DFT results

We ran r2SCAN molecular dynamics on the O PKA in HfO2 (192-atom baddeleyite supercell (monoclinic, a < b < c, β = 99°) at 0 K, recoiling atom bonded to 4 Hf, launched along [-0.2 -0.29 -1] 33° away from a bonded-neighbour direction, passing the O atom 2.5 Å ahead at 0.9 Å, one trajectory, recoil energy 42.8 eV) and found that its E_kin of the PKA at 2.48 fs is 40.19 eV, its E_kin of the PKA at 3.98 fs is 34.90 eV, its E_kin of the PKA at 5.54 fs is 26.64 eV, its E_kin of the PKA at 8.54 fs is 22.30 eV, its E_kin of the PKA at 12.63 fs is 16.95 eV and its E_kin of the PKA at 18.89 fs is 12.20 eV.